Simulation summary

C36H30O6 (P-1) / HSE06+D3 / volume 9.5 Å³/atom
C8H6O4S2W (P-1), at 3 GPa / r2SCAN+rVV10 / mean electron mass 2.96 m_e
SrRuFeO6 (P-31m) / rev-vdW-DF2 (remark: not the ground state) / net moment 0.31 μB/atom
Tl2Ni3Se4 (Fmmm) / LC-ωPBE / calculated smallest direct gap 4.387 eV